Computed values

| Formula | Space group | Case | Method | Remark | Result |
|---|---|---|---|---|---|
| ZnNaTeH | R3̄m | - | DFT (PBEsol) | - | shear modulus (Hill average) 16.58 GPa; Young's modulus (Hill average) 41.55 GPa; elastic constant C11 64.62 GPa; elastic constant C12 21.17 GPa; elastic constant C13 15.50 GPa |
| In₂GaBAs₄ | P3m1 | - | PET-OMAD-S (machine-learned potential) | - | shear modulus (Hill average) 27.95 GPa; Young's modulus (Hill average) 73.19 GPa; elastic constant C11 93.30 GPa; elastic constant C12 47.54 GPa; elastic constant C13 37.06 GPa; elastic constant C33 154.6 GPa |
| MgLiNaCl₄ | P2/m | - | SevenNet-l3i5 (machine-learned potential) | - | shear modulus (Hill average) 12.78 GPa; Young's modulus (Hill average) 32.01 GPa; highest zone-centre vibration of the computed cell 322.8 cm⁻¹; energy of mixing from Li2MgCl4 and Na2MgCl4 in the Cmmm structure -2.018 meV/atom; Poisson's ratio (Hill average) 0.252; longitudinal speed of sound in a polycrystal 4.318 km/s |
| AlAg2InO4 | P-3m1 | - | PET-OMAD-S+D3(BJ) (machine-learned potential) | - | shear modulus (Hill average) 35.45 GPa; Young's modulus (Hill average) 98.39 GPa; elastic constant C11 205.7 GPa; elastic constant C12 89.81 GPa; elastic constant C13 90.52 GPa; elastic constant C33 419.1 GPa |
| In3TeS2 | C2/m | - | PET-OMAD-S+D3(BJ) (machine-learned potential) | - | shear modulus (Hill average) 12.84 GPa; Young's modulus (Hill average) 33.86 GPa; highest zone-centre vibration of the computed cell 297.4 cm⁻¹; energy of mixing from InTe and InS in the R-3m structure 13.09 meV/atom; Poisson's ratio (Hill average) 0.318 |
| Ca₂LiNaAsP | Pmm2 | 1 + 1 superlattice | DFT (PBEsol) | - | shear modulus (Hill average) 19.76 GPa; Young's modulus (Hill average) 50.78 GPa; highest zone-centre vibration of the computed cell 311.9 cm⁻¹; Poisson's ratio (Hill average) 0.285; longitudinal speed of sound in a polycrystal 5.197 km/s; transverse speed of sound in a polycrystal 2.850 km/s |
| NbCo2Pt | Fm-3m | - | HSE03 | doubtful: the cell is unstable against strain in DFT | shear modulus (Hill average) 82.46 GPa; Young's modulus (Hill average) 218.4 GPa; elastic constant C11 246.2 GPa; elastic constant C12 187.3 GPa; elastic constant C44 159.1 GPa; Poisson's ratio (Hill average) 0.324 |
| TaCoO₃ | R3̄ | - | DFT (PBEsol) | - | shear modulus (Hill average) 38.95 GPa; Young's modulus (Hill average) 108.2 GPa; elastic constant C11 252.4 GPa; elastic constant C12 177.2 GPa; elastic constant C13 119.0 GPa; elastic constant C33 177.0 GPa |
| ZnHg₃S₃Te | Pm | - | DFT (PBEsol) | - | shear modulus (Hill average) 17.49 GPa; Young's modulus (Hill average) 47.60 GPa; Poisson's ratio (Hill average) 0.361; longitudinal speed of sound in a polycrystal 3.350 km/s; transverse speed of sound in a polycrystal 1.563 km/s; elastic Debye temperature 177.3 K |
| Zn₂MgBeS₄ | P4̄2m | - | PET-OMat-S+D3(BJ) (machine-learned potential) | - | shear modulus (Hill average) 33.11 GPa; Young's modulus (Hill average) 86.76 GPa; highest zone-centre vibration of the computed cell 510.0 cm⁻¹; energy of mixing from BeZn3S4 and BeMg3S4 in the P-43m structure 7.407 meV/atom; Poisson's ratio (Hill average) 0.310; longitudinal speed of sound in a polycrystal 6.072 km/s |
| MoNbTi₂N₂ | Imm2 | - | PET-OMAD-S (machine-learned potential) | - | shear modulus (Hill average) 94.72 GPa; Young's modulus (Hill average) 244.2 GPa; Poisson's ratio (Hill average) 0.289; longitudinal speed of sound in a polycrystal 6.767 km/s; transverse speed of sound in a polycrystal 3.687 km/s; elastic Debye temperature 528.8 K |
| SnPb₃O | Pm3̄m | - | MACE-MPA-0 (machine-learned potential) | - | shear modulus (Hill average) 17.32 GPa; Young's modulus (Hill average) 47.68 GPa; elastic constant C11 98.31 GPa; elastic constant C12 47.20 GPa; elastic constant C44 13.29 GPa; highest zone-centre vibration of the computed cell 85.01 cm⁻¹ |